Simulation summary

| Crystal | Case | Method | Remark | Result |
|---|---|---|---|---|
| monoclinic (P21/c) HfO2 with Y on 6.25% of the cation sites and P on 6.25% of the cation sites | stress-free, one quasi-random Hf28Y2P2O64 cell | r2SCAN+rVV10 | not checked against measurements | VRH bulk modulus 189 GPa; shear modulus (Voigt–Reuss–Hill average) 86 GPa |
| an extra Ga atom in amorphous Ru72B28 | relaxed from the largest voids, mean over sites | r²SCAN | not checked against measurements; a learned potential made the glass; other atoms move most in some hops | dissolution energy at the saddle point of the lowest-barrier hop, relative to bulk Ga 1.74 eV |